Simulation summary

Ir4MoNi2W5 [Cm, #8] | PBEsol | cell volume per atom 14 A^3/atom